TPSS gives Si3Ge5O16 in P1 (at 6 GPa) an electron effective mass m* of 0.44 mₑ.